| Compound | Space group | Method | Computed band gap [eV] | observed |
|---|---|---|---|---|
| tetragonal GaZn4TlLi2S8 | #111 | r²SCAN+rVV10 | 2.1 | - |
| RbGaSe2 | C2/c | hybrid DFT (HSE06) | 2.8 | - |
| BeZnSi2As4 | Pc | hybrid DFT (HSE06) | 1.7 | - |
| monoclinic Rb6V2O9 | #4 | hybrid DFT (HSE06) | 4.9 | - |
| B3 BeTe | - | G0W0 with spin-orbit coupling | 3.0 | band gap = 2.8 eV (zinc blende, 300 K, indirect, optical reflection) |
| Gd2MgSiO6 | P21/c | hybrid DFT (HSE06) | 6.9 | - |
| monoclinic OsAlNF6 | #12 | r²SCAN+rVV10 | 2.4 | - |
| tetragonal KRbSi2 | #142 | DD-r²SCANH with spin-orbit coupling | 2.2 | - |
| SrLa3Al4O12 | P4/mmm | r²SCANh | 0.0 | - |
| monoclinic NbCuRb2Te4 | #5 | hybrid DFT (HSE06) | 1.5 | - |
| trigonal PbHg3Hf4N2 | #164 | DFT (r2SCAN) | 0.0 | - |
| orthorhombic UInTlS3 | #63 | r²SCAN+rVV10 | 0.0 | - |